Computed values

rev-vdW-DF2 run on PF* on Co/Si-terminated CoSi2(110) (remark: this method missed its lab check) finished: formation energy relative to HF(g), PH3(g) and H2(g) = -1.03 eV
B3LYP-D4/C-PCM run on transition state 2 of the aqueous-phase Al(NH2)2(NH3)-NHAl(NH2)2(NH3) + H3PO4 reaction (Al–N scission, cluster model of AlN), 3 further explicit waters, etchant at 1 mol/L, a path on which the metal first binds the new group; at this point: Al-N breaks finished: Al–N(leaving group) distance = 3.082 Å, magnitude of the unstable-mode frequency = 100 1/cm
transition-state theory with Eckart tunneling on ωB97M-V//ωB97X-D3(BJ) run on the gas-phase ligand exchange Cu(P(CH3)3)(acac) + Al(CH3)3 → Cu(P(CH3)3)(CH3) + Al(acac)(CH3)2, acac: acetylacetonate (remark: not checked against measurements; a far lower saddle may exist; overstated, as the saddle lies below the reactants) finished: common logarithm of the limiting high-pressure reaction probability per collision at 100 °C = -2.6, common logarithm of the limiting high-pressure reaction probability per collision at 200 °C = -3.5, common logarithm of the limiting high-pressure reaction probability per collision at 300 °C = -4.2, common logarithm of the limiting high-pressure reaction probability per collision at 400 °C = -4.6
ωB97M-V/SMD//B3LYP-D4 run on Ti-O bond cleavage of the Ti silicate cluster model Ti(OSiH3)2(OH)-OSiH3 by acid hydrolysis with H3O⁺ in water, hydrolysis in 1 M etchant with 3 extra explicit solvent waters (remark: this method missed its lab check; includes the metal's uptake of water; the metal may hold too few waters; forms with a further bridge, which can be much lower, were left out) finished: electronic energy of the entrance-channel complex relative to the separated-reactant asymptote = -96.9 kJ mol⁻¹, classical barrier height for Ti–O bond rupture relative to separated reactants = -35.8 kJ mol⁻¹, ΔEel(separated reactants → product complex) = -64.3 kJ mol⁻¹
transition-state theory on HSE06-D3(BJ)//r²SCAN+rVV10 run on α-cristobalite SiO2(101) surface with 4.9 single silanol groups/nm², reaction O-H* + SnEt4 → O-SnEt3* + C2H6 (first ligand exchange), computational cell spanning 1.63 nm^2 (remark: r2SCAN+rVV10 missed its lab check on barriers) finished: base-10 logarithm of the forward reaction rate constant (s⁻¹) from the adsorbed complex at 100 °C = -1.2, base-10 logarithm of the forward reaction rate constant (s⁻¹) from the adsorbed complex at 200 °C = 1.7, base-10 logarithm of the forward reaction rate constant (s⁻¹) from the adsorbed complex at 300 °C = 3.6, base-10 logarithm of the forward reaction rate constant (s⁻¹) from the adsorbed complex at 400 °C = 4.9
r²SCAN molecular dynamics run on clean monoclinic HfO2(-111) surface, one impact of a neutral 50 eV Kr atom, normal incidence, impact parameters 0.80 Å to O (1.2 Å deep) and 1.59 Å to Hf (1.2 Å deep), slab at 0 K, depth measured from the topmost host atom, positive inward (remark: one trajectory, not a mean) finished: depth of the incident particle at 1.2 fs = -3.02 Å, depth of the incident particle at 7.3 fs = -2.37 Å, depth of the incident particle at 13.3 fs = -1.72 Å, depth of the incident particle at 19.4 fs = -1.07 Å, depth of the incident particle at 25.7 fs = -0.43 Å, depth of the incident particle at 33 fs = 0.21 Å
PBEsol on HSE06 geometries run on α-Al2O3, (La_Al + C_O) complex, charge +1, spin 1/2, about C1 symmetry, nucleus: Al with 5 O at 1.83 to 1.98 Å and 1 C at 2.26 Å, 2.26 Å from the atom with the most spin (remark: this charge is never the stable one; the isotropic part lacks core polarization) finished: isotropic component of the aluminum-27 hyperfine interaction = 76.5 MHz, axial part b of the aluminum-27 hyperfine interaction (A∥ = A_iso + 2b) = 7.81 MHz
harmonic transition-state theory on r²SCAN+rVV10//rev-vdW-DF2 run on dissociation of adsorbed Si3H8 into SiH3SiH2SiH2* and H* on Ni-terminated δ-Ni2Si(100) (lattice parameters b < a < c) bearing 13.4 Si atoms per nm², periodic surface cell of 1.05 square nanometres (remark: the same calculation in rev-vdW-DF2 missed its lab check on clean surfaces' barriers; the surface itself rearranges) finished: lg(k_fwd/s⁻¹) at 200 °C = 8.7, lg(k_fwd/s⁻¹) at 300 °C = 9.2, lg(k_fwd/s⁻¹) at 400 °C = 9.6, log10 of the backward rate constant in site⁻¹ s⁻¹ at 300 °C and unit coverages = -6.5, log10 of the reactive uptake coefficient per gas-surface collision at T = 300 °C = -2.4
r²SCAN on HSE06 geometries run on sinoite (Si2N2O), (P_Si + C_N) complex, charge +1, spin 1/2, about C1 symmetry, nucleus: O with 1 P at 1.56 Å and 1 Si at 1.69 Å, 2.63 Å from the atom with the most spin (remark: in a test radical the isotropic part was over 25% off the all-electron value) finished: ¹⁷O A_iso = -26.4 MHz, anisotropic ¹⁷O hyperfine coupling constant b (A∥ = a + 2b) = -5.75 MHz
PBEsol ΔSCF on r²SCAN+rVV10 geometries run on clean m-ZrO2(-111), surface Zr atom (bonded to 6 O, and to N of the adsorbate; 1.3 Å below the adsorbate-free surface's top heavy atom) beside intact adsorbed SiH2(NEt2)2, at a coverage of 0.75/nm² (remark: its lab check passed, but had no case like this; its calibration, in a metal, may not carry over; less sure for a transition metal in a compound) finished: Zr 3d5/2 core-level binding energy (CLBE, from the surface's pre-adsorption vacuum level, aligned to one measured peak) = 186.54 eV
PBEsol on HSE06 geometries run on wurtzite AlN, W_Al, charge -1, spin 2, about Cs symmetry, nucleus: Al with 4 N at 1.85 to 1.91 Å, 3.07 Å from the atom with the most spin (remark: sensitive to the k-mesh; the sign means little, as η is near 1) finished: aluminum-27 nuclear quadrupole coupling eQV_zz/h = -2.17 MHz
LAK with a full core hole on r²SCAN geometries run on amorphous In-Ga oxide (In:Ga = 2:1), O atom (neighbours Ga at 1.89 Å (which has 5 O), Ga at 1.90 Å (4 O), In at 2.18 Å (5 O)), defect-free, quenched sample 1, 1 eV broadening, energy scale calibrated to ZnO's measured peak (remark: such values missed their lab check; a learned potential made the glass) finished: E_onset (O K-edge, σ = 0.25 Mb) = 532.08 eV, center of gravity of the O K-edge absorption from 528 to 548 eV = 538.60 eV, O K-edge XAS peak position (1st of 3 peaks) = 534.2 eV, O K-edge photoabsorption peak location (no. 2 of 3) = 538.2 eV, O K-edge XANES peak position (peak 3 of 3) = 546.1 eV
r²SCAN + a Boltzmann size-effect model run on In4NiCa [Cmcm], J ∥ [100] on (011), single crystal, Fuchs-Sondheimer-type diffuse surfaces with p = 0 (remark: not checked against measurements; its bulk resistivity comes from a calculation that missed its lab check) finished: resistivity at 295 K for a film thickness of 5 nm = 22.2 μΩ cm, resistivity at 295 K for a film thickness of 10 nm = 16.0 μΩ cm, resistivity at 295 K for a film thickness of 20 nm = 12.7 μΩ cm
r2SCAN meta-GGA run on Si0.5Ge0.5(100)-(2×1), with one H on each dimer atom, then modified (added O: 19.6 per nm²), recoil ejection of SiO from the surface, kick along the outward normal to the group SiO as a whole with ligands that it shared with its neighbours, which has 2 Si-O, 1 Si-Ge and 1 O-Si bonds to the surface and whose Si lies 4.75 Å below the highest atom, 1.22 nm² cell at 0 K finished: mean d_Si-O to the surface prior to the kick = 1.63 Å, bond length d_Si–Ge to the substrate before the impulse = 2.40 Å, bond length d_O–Si to the substrate before the impulse = 1.64 Å, d(Si-O) within the group, prior to the kick = 1.62 Å, sum of Bader charges over the group's atoms prior to recoil = 0.84 e, average Bader charge on the bonded O neighbours prior to recoil = -1.63 e
binary-encounter-Bethe (BEB) theory on Hartree-Fock orbitals with an ωB97M-V threshold run on gaseous Ni(CO)3(CNMe), name: tricarbonyl(methyl isocyanide)nickel (remark: not checked against measurements; its ionization threshold is unsure) finished: total ionization cross section at an incident electron energy of 8 eV = 0.0784 Å², total ionization cross section at an incident electron energy of 10 eV = 0.414 Å², total ionization cross section at an incident electron energy of 12 eV = 0.807 Å², total ionization cross section at an incident electron energy of 15 eV = 1.55 Å², total ionization cross section at an incident electron energy of 20 eV = 3.83 Å²
r²SCAN on HSE06 geometries run on bixbyite In2O3, Ir_In, charge +1, spin 1/2, on the In site with 6 O at a mean 2.18 Å, about Ci symmetry, nucleus: In with 6 O at 2.11 to 2.29 Å, 3.35 Å from the atom with the most spin, mean of 2 alike finished: spin density integrated over the atom's Voronoi cell = 0.012 electrons
r²SCAN+rVV10 run on 4H-SiC(0001), with one H on each top Si atom, etch step (*C)2Si(OH)2 + H2O(g) → (*C)Si(OH)3 + *CH (H2O breaking the Si-C back bond; once the site has reacted with 1 H2O), 0.98 nm² cell (remark: on the hexagonally stacked one of this polytype's two terraces) finished: final-state length of the newly formed Si–O bond = 1.63 Å, final-state length of the newly formed C–H bond = 1.08 Å
harmonic transition-state theory on r²SCAN+rVV10//rev-vdW-DF2 run on decomposition of surface-bound N2H4 to surface-bound NH2NH and H on Mo(110) with 4.5 coadsorbed N(CH3)2 per nm², periodic surface cell of 1.12 square nanometres (remark: the same calculation in rev-vdW-DF2 missed its lab check on clean surfaces' barriers; the layer rearranges into a higher form than its reference, and a lower one may exist) finished: lg(k_fwd/s⁻¹) at 200 °C = 9.5, lg(k_fwd/s⁻¹) at 300 °C = 9.9, lg(k_fwd/s⁻¹) at 400 °C = 10.3, log10 of the backward rate constant in site⁻¹ s⁻¹ at 300 °C and unit coverages = -1.6
r²SCAN on HSE06 geometries run on hexagonal GaN, (V_Ga + Sc_Ga) complex, charge -1, spin 1, about Cs symmetry, nucleus: Sc with 4 N at 1.97 to 2.16 Å, part of the defect, 4.56 Å from the atom with the most spin (remark: not checked against measurements; the sign means little, as η is near 1) finished: e²qQ/h of ⁴⁵Sc = 23.1 MHz
DD-PBE0 on HSE06 geometries run on diamond (C), (O_C + Ge_C) complex, charge -1, spin 1/2, about C1 symmetry, nucleus: C with 4 C at 1.53 to 1.55 Å, 2.32 Å from the atom with the most spin finished: isotropic ¹³C hyperfine coupling constant = 23.2 MHz, ¹³C anisotropic hyperfine parameter b (A∥ = a + 2b) = 2.14 MHz, spin density integrated over the atom's Voronoi cell = 0.019 electrons
LAK ΔSCF on r²SCAN geometries run on amorphous indium-gallium oxide (3:1 In:Ga), O atom (neighbours In at 1.99 Å (which has 4 O), In at 2.08 Å (6 O), In at 2.11 Å (4 O); 3.26 Å from the defect) at an O vacancy with one H 3.2 Å away (charge -1; as H on metal; the missing O was bonded to 4 In; the metals nearest to the vacant site are In at 1.8 Å, In at 1.8 Å, In at 2.4 Å, In at 3.8 Å and In at 3.8 Å) (remark: not checked against measurements; a learned potential made the glass; metals trap two of the electrons, and in HSE06 such forms are almost never as stable as charge +1; without the cell's charged background, about 0.2 eV higher per unit of positive charge) finished: ΔEB(O 1s) with respect to the pristine-film O average = -0.82 eV
rev-vdW-DF2 run on Si(100)-(2×1) with 0.5 ML OH and 0.5 ML H (one of each on every dimer, OH all on one side of the row), band of the torsion of OH bonded to Si (one mode per cell) at the reacting site before the step O-H* + O-MoO2Cl* → (O)2MoO2* + HCl (earlier: MoO2Cl2 binds at O-H and loses Cl as HCl), slab model with a cell area of 1.2 nm² (remark: not checked against measurements) finished: IR band intensity per simulation cell (electric field along the surface normal) = 1.0 km/mol
DD-PBE0 on HSE06 geometries run on monoclinic Ga2O3, (N_O + Cl_O) complex, charge +1, spin 1/2, on the O site with 3 Ga at a mean 1.91 Å and the O site with 3 Ga at a mean 1.87 Å, about C1 symmetry, nucleus: N with 3 Ga at 1.89 to 1.93 Å, part of the defect and with the most spin finished: ¹⁴N Fermi contact hyperfine constant = 34.4 MHz, dipolar hyperfine coupling T of ¹⁴N (A∥ = A_iso + 2T) = 41.6 MHz, ¹⁴N quadrupole coupling constant e²qQ/h = 4.19 MHz, spin density integrated over the atom's Voronoi cell = 0.891 electrons
r²SCAN+rVV10 run on bare Ir(111) surface, band of the symmetric C-H stretch of CH3 bonded to Al (one mode per cell) at the reacting site before the step Cl* + AlMe2* → AlMe2Cl (earlier: AlMe2Cl monomer dissociates at its bond to Cl), slab model with a cell area of 1.0 nm² (remark: not checked against measurements) finished: IR band intensity per simulation cell (electric field along the surface normal) = 3.6 km/mol
LAK on r²SCAN geometries run on amorphous indium-gallium oxide (1:5 In:Ga), Ga atom (bonded to 5 O; 2.45 Å from the defect) at interstitial H (charge +1; as a hydroxyl; nearest metals Ga at 2.3 Å, Ga at 2.5 Å, In at 2.8 Å, Ga at 2.8 Å and In at 3.3 Å) (remark: such values missed their lab check; a learned potential made the glass; includes a lasting rearrangement of the glass) finished: quadrupole interaction constant C_Q of the ⁷¹Ga nucleus = 18.7 MHz
RPBE//rev-vdW-DF2 run on reaction SiCl4* → SiCl3* + Cl* on Si-terminated IrSi(011) (axes b < a < c) precovered with 3.8 PF3 per nm², periodic surface cell of 1.57 square nanometres finished: saddle-point energy with respect to the gaseous reactant = 2.73 eV, ETS(covered) − ETS(clean), both relative to the gas phase = 1.35 eV
transition-state theory with Eckart tunneling on ωB97M-V//ωB97X-D3(BJ) run on the gas-phase protolysis SiHF(CH3)2 + HF → SiHF2CH3 + CH4 (remark: this method missed its lab check on rates) finished: log10 k_HPL at 100 °C (k in cm³/molecule/s) = -30.4, log10 k_HPL at 200 °C (k in cm³/molecule/s) = -26.8, log10 k_HPL at 300 °C (k in cm³/molecule/s) = -24.5, log10 k_HPL at 400 °C (k in cm³/molecule/s) = -22.8
ωB97M-V/SMD//B3LYP-D4 run on the first transition state in the aqueous cleavage of the Si-O bond of Si(OH)3-OSi(OH)2F (a cluster model of SiO2) by water (helped by H3PO4), 3 further explicit waters, etchant at 1 mol/L, associative path; at this point: Si-O forms finished: Si–O(leaving group) Wiberg bond index = 0.68, charge of the central Si in Knizia's intrinsic atomic orbital scheme = 1.91 e, leaving-oxygen IAO charge = -1.02 e, Wiberg bond index of the forming Si–O bond = 0.25
ωB97M-V/SMD//B3LYP-D4 run on aqueous Si-N acid hydrolysis of Si(OH)3-NHSiH3 (SiN cluster model) with H3O⁺, no further explicit waters, etchant at 1 mol/L, associative path (remark: this method missed its lab check; no saddle was found, so a constrained structure stands in for it; with so few waters the separated reactants lie too high, so the etchant seems too reactive) finished: TS1 electronic energy relative to the free reactants (Si-O bond forms) = -68.6 kJ mol⁻¹
transition-state theory on rev-vdW-DF2 on r²SCAN+rVV10 geometries run on amorphous As2Se3, one CO molecule (remark: not checked against measurements; a learned potential made the glass; uncertain by an order of magnitude or more; a real film may be far more permeable; in some cells a lower path may be missing, or one of the path's saddles is unconfirmed, so the barrier may be too low) finished: log10 permeability in mol/(m s Pa) at 25 °C (dilute-gas limit, median of 5 cells) = -27.7, log10 permeability in mol/(m s Pa) at 200 °C (dilute-gas limit, median of 5 cells) = -23.1, log10 permeability in mol/(m s Pa) at 400 °C (dilute-gas limit, median of 5 cells) = -20.7
DFT (PBEsol) run on TiN [Fm-3m], ordered alloy with Zr on 1 of 8 Ti sites, neutral Ti7ZrN8 cell of symmetry Fm-3m finished: average lattice parameter a referred to the host unit cell = 4.255 Å
LAK ΔSCF on r²SCAN geometries run on non-crystalline In–Ga–Zn oxide with [In]:[Ga]:[Zn] = 1:2:1, Zn atom (neighbours O at 1.93, 1.95 and 1.96 Å; H at 1.68 Å; nearest metal Ga at 3.05 Å; 1.68 Å from the defect) at an O vacancy holding one H (charge -1; as H on metal; the missing O was bonded to 2 In, 1 Ga and 1 Zn; nearest metals Zn at 1.9 Å, In at 2.3 Å, In at 2.3 Å, Ga at 2.5 Å and In at 3.4 Å) (remark: not checked against measurements; a learned potential made the glass; it may ionize in a larger cell; metals trap two of the electrons, and in HSE06 such forms are almost never as stable as charge +1; without the cell's charged background, about 0.2 eV higher per unit of positive charge) finished: ΔEB(Zn 2p) with respect to the pristine-film Zn average = -0.10 eV